First-principles data

Q: What does PBEsol on HSE06 geometries give for the F_i-Al_Ga complex in InGaZnO4 in P2/m, monoclinic (Ga and Zn ordered in rows, charge 0, spin 1/2, about C1 symmetry, nucleus: Zn with 5 O at 1.96 to 2.20 Å, 2.2 Å from the atom with the most spin)?
A: The eQV_zz/h (⁶⁷Zn) is -7.50 MHz and the site spin magnetisation (Voronoi-cell integration) is 0.014 electrons.

Q: What does PBEsol + Kubo-Greenwood give for randomly located silicon vacancy defects (V_Si) in RuSi in Pm-3m, cubic (6.1 defects per 100 lattice sites, i.e. 12% of the Si sublattice, static lattice, directionally averaged) (remark: not checked against measurements)?
A: The residual electrical resistivity is 34.6 μΩ cm and the residual resistivity per unit defect concentration is 5.6 μΩ cm per % of sites.

Task: estimate the r2SCAN+rVV10 result for the etch reaction LaF3(s) + 2 HNMe2(g) → LaF(NMe2)2(g) + 2 HF(g) of bulk solid phase of LaF3 in P-3c1.
Answer: net reaction energy per atom removed 7.60 eV

Q: What does r2SCAN+rVV10 give for SiCl4 adsorbed on fluorinated α-Al2O3(1-102) with 8.2 terminal F and 8.2 bridging F per nm² (coverage 0.82 per nm², reacted: split into SiCl3 (on F) and Cl (on Al), 1 Si-Cl bond opened) (remark: not checked against measurements; the surface is metastable, as it has a lower form; other products may be lower)?
A: The reaction energy for chemisorption from the gas, with reaction at the surface (negative = exothermic) is -1.90 eV.

Task: estimate the LAK + Landauer transport result for the C11b MoSi2 (112)[1-10] symmetric tilt GB with Ag on Mo sites (segregant areal density 4.89 nm^-2) (remark: the same calculation in r2SCAN missed its lab check on pure metals' clean boundaries; the solute changed the boundary's structure; may not be converged; sensitive to the cell, as the crystal has few channels).
Answer: change in specific resistance relative to the clean grain boundary 45.9 fΩ m², specific resistance 62.2 fΩ m², average reflection probability R 87.9 % and area-normalized Landauer conductance 0.01412 ×10¹⁵ S/m²

Task: estimate the ωB97X-D3(BJ) result for gaseous NEt2 (name: diethylaminyl radical).
Answer: Hirshfeld group charge of each CH3 0.01 e, Hirshfeld group charge of each CH2 0.06 e, Hirshfeld charge q(N) -0.15 e, integrated spin density per CH3 group (Hirshfeld partitioning) 0.01, integrated spin density per CH2 group (Hirshfeld partitioning) 0.12 and N Hirshfeld spin population 0.75

Q: What does r2SCAN+rVV10 give for the reaction Ga* + 3 F* + 2 Hdmae(g) → Ga vacancy + GaF(dmae)2(g) + 2 HF(g) (dmae = 2-dimethylaminoethoxide) at a top Ga atom (originally bonded to 3 F and 2 O) on fluorinated β-Ga2O3(010) with 11.6 F/nm² (1.37 nm² slab cell) (remark: this method missed its lab check on which materials etch; the surface is metastable, as it has a lower form)?
A: The net reaction energy per atom removed is 3.52 eV.

Task: estimate the hybrid DFT (HSE06) result for a Ta vacancy in a stack of monoclinic HfO2(001) between TaC(001) electrodes (at interface 1, in the electrode monolayer next to the oxide, with 5 C–defect and 1 O–defect bonds, 7.5×10¹³ cm⁻²) (remark: one site in one model; a hybrid's energy for a metal is a doubtful reference; not checked against measurements).
Answer: formation energy at the electrode's Fermi level (against bcc Ta) 4.22 eV

Task: estimate the B2GP-PLYP-D3(BJ)//ωB97X-D3(BJ) result for gaseous TeO2F (name: fluorodioxotellurium) (remark: not checked against measurements).
Answer: vertical ionization energy 11.31 eV, adiabatic ionisation energy to the rearranged cation 9.95 eV, vertical electron affinity (VEA) 4.08 eV and VDE (anion) 4.57 eV

Q: What does BEEF-vdW on rescaled rev-vdW-DF2 geometries give for Si* on Pd(100) (silicon coverage of 1.6 nm⁻², most stable position) (remark: the same calculation in rev-vdW-DF2 missed its lab check on pure metals)?
A: The adsorption energy (Si taken from solid Si, negative if exothermic) is -2.01 eV.

Q: What does RPBE on r2SCAN geometries give for platinum diffusion by exchange with a vacancy in TiC in Fm-3m, cubic (on the C sublattice, in a pair with one C vacancy) (remark: not checked against measurements; activation energies built on it missed their lab check)?
A: The activation energy for migration in three dimensions is 2.54 eV and the maximum saddle-point energy of the dopant-moving jumps, with the lowest dopant–vacancy pair as zero is 0.73 eV.

Q: What does RPBE on r2SCAN+rVV10 geometries give for one niobium atom on an unsupported 1H-phase MoS2 monolayer with one sulfur vacancy on the upper side (remark: the same calculation in r2SCAN+rVV10 missed its lab check)?
A: The adsorption energy at the most stable site, relative to the isolated atom (positive = bound) is 4.88 eV, the E_TS − E_free atom for penetration through the sheet is -0.66 eV, the ΔE at the most stable site, relative to an adatom on the defect-free sheet is -2.72 eV and the ΔE_TS for passing through the sheet (ref. adatom on pristine sheet) is 1.50 eV.

Task: estimate the LAK on r2SCAN geometries result for an O atom (bonded to 4 In; 3.35 Å from the defect) at interstitial H (charge -1; as H on metal; nearest metals In at 1.8 Å, In at 1.9 Å, In at 3.2 Å, In at 3.3 Å and In at 3.4 Å) in amorphous In2O3 (remark: such values missed their lab check; a learned potential made the glass; usually not the lowest form at this charge; includes a lasting rearrangement of the glass).
Answer: ¹⁷O quadrupole coupling constant (C_Q) -4.04 MHz

Q: What does r2SCAN+rVV10//rev-vdW-DF2 give for the reaction of the adsorbed tetramethylethylenediamine complex Ni(tmeda)Cl2 with adsorbed AlCl2 to yield the adsorbates Ni(tmeda)Cl and AlCl3 on NiAl(110) terminated by aluminum and nickel (tmeda: tetramethylethylenediamine) (remark: this method puts whole depositions too far uphill)?
A: The energy change of the surface reaction, each species adsorbed on its own is -0.84 eV.

Task: estimate the PBEsol on r2SCAN+rVV10 geometries result for Be/Ta co-substituted anatase TiO2 with 1 Be and 2 Ta on the Ti sublattice per 16 f.u. (most stable of the configurations tested, unstressed, P1 space group, axes in the ideal anatase setting with a ≤ b) (remark: not checked against measurements).
Answer: average a-axis dynamical effective charge of beryllium 2.13 e, average Born dynamical charge of Be along b 2.57 e, Born effective charge along c averaged over all Be ions 2.29 e, average a-axis dynamical effective charge of oxygen -3.14 e, average Born dynamical charge of O along b -3.10 e and Born effective charge along c averaged over all O ions -2.75 e

Task: estimate the DFT (r2SCAN) result for the Ti_i defect in monoclinic HfO2 in P21/c, monoclinic (charge state +4) (remark: such values missed their lab check).
Answer: initial-state chemical shift of the oxygen 1s binding energy for one atom 1.8 Å from the centre of the defect, referenced to the perfect lattice 2.31 eV, initial-state chemical shift of the oxygen 1s binding energy, referenced to the perfect host, for the atom with the 3rd highest value among 3 distinct kinds located 1.9 Å from the centre of the defect 1.78 eV, O 1s BE shift vs. defect-free bulk in the initial-state approximation (single atom 1.9 Å from the defect centre, 2nd highest in value of 3 environments at this distance) 1.85 eV, initial-state O 1s BE shift vs. pristine bulk (one atom at 1.9 Å from the defect center, highest-valued of 3 distinct environments there) 2.07 eV, initial-state chemical shift of the oxygen 1s binding energy for one atom 2.0 Å from the centre of the defect, referenced to the perfect lattice 1.62 eV and initial-state chemical shift of the oxygen 1s binding energy for one atom 2.9 Å from the centre of the defect, referenced to the perfect lattice 0.84 eV

Task: estimate the ωB97M-V//ωB97X-D3(BJ) result for the gas-phase ion-pair formation e⁻ + Mo(dmae) → Mo⁻ + dmae⁺ (rearranged) + e⁻ (dmae: 2-dimethylaminoethoxo) (remark: not checked against measurements).
Answer: thermochemical reaction threshold ΔE(0 K) 7.52 eV

Q: What does harmonic transition-state theory on RPBE//rev-vdW-DF2 give for the dissociation step *CNH2 → *NH2 + *C on the (111) facet of Al3Sc terminated by both Al and Sc?
A: The log10 k_f(200 °C) in s⁻¹ is 0.4, the log10 k_f(300 °C) in s⁻¹ is 2.7 and the log10 k_f(400 °C) in s⁻¹ is 4.4.

Q: What does DFT (r2SCAN) give for the Os_Si defect in 4H-SiC in P63mc, hexagonal (at a hexagonal (h) Si lattice site, total spin moment 0 μB in the 0 charge state and 1 μB in the -1 charge state)?
A: The generalized coordinate change ΔQ, charge states 0/-1 is 0.49 amu^½ Å and the max. atomic displacement, 0/-1 is 0.05 Å.

Q: What does DFT-PBEsol give for the band of the rock of CH3 bonded to C (the highest in wavenumber of 3 such; one mode per cell) at the reacting site after the step AsH2C(CH3)3(g) → AsHC(CH3)3* + H* (at two bonded surface atoms (bare Al and bare As)) on clean AlAs(110) (1.4 nm² per periodic cell) (remark: the product may have lower forms)?
A: The harmonic frequency is 1127 cm-1.

Q: What does B3LYP-D4/C-PCM with no outer waters give for [Zn(C6H4N3)(H2O)5]⁺ in aqueous solution (octahedral, singlet, ligand bound by 1 ring N; ligand, in any protonation state: benzotriazole)?
A: The highest vibrational wavenumber in the harmonic approximation is 3825 cm-1.

Task: estimate the HSE06 on r2SCAN geometries result for an O atom (bonded to 2 Ga and 1 Zn; 3.43 Å from the defect) at interstitial H (charge -1; as a hydroxyl; nearest metals Zn at 2.4 Å, Ga at 2.5 Å, Zn at 2.6 Å, Ga at 2.7 Å and Zn at 2.7 Å) in In-Ga-Zn oxide (amorphous, 1:2:1 metal atomic ratio) (remark: such values missed their lab check; a learned potential made the glass; it may ionize in a larger cell; metals trap two of the electrons, and in HSE06 such forms are almost never as stable as charge +1).
Answer: ¹⁷O quadrupole coupling constant (C_Q) 4.82 MHz

Task: estimate the harmonic transition-state theory on rev-vdW-DF2 result for *CH2CHCH2 → *CH2CH + *CH2 on the Si-terminated (111) facet of NiSi2 (remark: this method missed its lab check on barriers).
Answer: log10 k_f(200 °C) in s⁻¹ -5.0, log10 k_f(300 °C) in s⁻¹ -1.6, log10 k_f(400 °C) in s⁻¹ 0.7 and log10 of the reverse rate constant in s⁻¹ at 300 °C, per site at unit coverages 3.0

Q: What does ωB97M-V//ωB97X-D3(BJ) give for the gas-phase dissociation CF2BrI → CF2Br + I (remark: not checked against measurements)?
A: The energy required to break the bond at T = 0 K is 2.02 eV.

Q: What does r2SCAN+rVV10//rev-vdW-DF2 give for the overall reaction Ru(PF3)5(g) + 15 HCOOH(g) → Ru(s) + 15 CO2(g) + 5 PH3(g) + 15 HF(g) (remark: this method missed its lab check, putting depositions too far uphill)?
A: The reaction energy without zero-point or thermal corrections is 11.57 eV, the thermodynamic driving force as ΔG of reaction at 200 °C, each gas at 1 bar is -2.58 eV, the thermodynamic driving force as ΔG of reaction at 300 °C, each gas at 1 bar is -5.12 eV and the thermodynamic driving force as ΔG of reaction at 400 °C, each gas at 1 bar is -7.68 eV.

Task: estimate the PBEsol on HSE06 geometries result for the v_Si defect in diamond cubic Si in Fd-3m, cubic (charge +1, spin 1/2, about D2d symmetry, nucleus: Si with 4 Si at 2.35 to 2.41 Å, 2.39 Å from the atom with the most spin, mean of 4 alike) (remark: the ground state is unsure; may not be the lowest state of this charge; not fully relaxed; not the lowest state that a search found; the isotropic part lacks core polarization).
Answer: Fermi-contact hyperfine coupling a for silicon-29 2.27 MHz and anisotropic HF interaction constant b for ²⁹Si (defined by A∥ = a + 2b) 0.35 MHz

Q: What does scalar-relativistic r2SCAN give for an isolated Ge⁰–Hg⁰ atom pair (lowest-lying state found, unrestricted orbitals)?
A: The total spin squared ⟨S²⟩ at an interatomic distance of 2.4 Å is 2.01.

Q: What does r2SCAN+rVV10 give for Hf0.5Zr0.5O2:Ca (Pca2₁, 9.38% cation-site substitution, 4.69% of O sites vacant for charge balance) (σ = 0, single SQS configuration, Zr15Hf14Ca3O61) (remark: not checked against measurements; a more distorted form of the stress-free polar phase is lower; uncertain, as one strain is very soft)?
A: The B_H is 199 GPa and the Hill shear modulus, G_H is 73 GPa.

Q: What does harmonic transition-state theory on rev-vdW-DF2 give for the reaction cyclo[CH(SiCl2)CHCHCHCH]* → cyclo[CH(SiCl)CHCHCHCH]* + Cl* on Si-terminated TaSi2(10-12) (remark: this method missed its lab check on barriers)?
A: The log10 k_f(200 °C) in s⁻¹ is 9.8, the log10 k_f(300 °C) in s⁻¹ is 10.4, the log10 k_f(400 °C) in s⁻¹ is 10.8 and the log10 of the reverse rate constant in s⁻¹ at 300 °C, per site at unit coverages is 8.5.

Q: What does DFT-PBEsol give for monoclinic HfO2, space group P21/c, with Ti substituted on 12.5% of the cation sublattice (on a (001) polar-phase template at -2% epitaxial strain, in its own energetically favored orientation, one Hf28Ti4O64 quasirandom configuration) (remark: not checked against measurements)?
A: The min(a_pc, b_pc, c_pc) is 4.878 Å, the intermediate pseudo-cubic cell parameter is 5.104 Å and the longest pseudocubic axis is 5.312 Å.

Task: estimate the DFT (r2SCAN) result for an In atom (neighbours O at 2.06, 2.08, 2.11 and 2.22 Å; H at 2.09 Å; nearest metal Zn at 3.06 Å; 2.09 Å from the defect) at interstitial H (charge 0; as H on metal; nearest metals Zn at 1.8 Å, Zn at 1.8 Å, In at 2.1 Å, Zn at 2.9 Å and In at 3.5 Å) in In-Ga-Zn oxide (amorphous, 5:1:6 metal atomic ratio) (remark: a learned potential made the glass; the structure isn't a minimum in HSE06; this form is never the stable one in HSE06).
Answer: s-orbital spin population in the atom's PAW sphere -0.004 electrons, p contribution to the atom's net spin in its projector augmented-wave (PAW) sphere -0.001 electrons and d spin density integrated over the atom's PAW sphere 0.010 electrons

Q: What does RPBE//rev-vdW-DF2 give for CH2C(a) → CH2(a) + C(a) on the cobalt (0001) surface?
A: The activation barrier relative to the adsorbed reactant is 1.67 eV.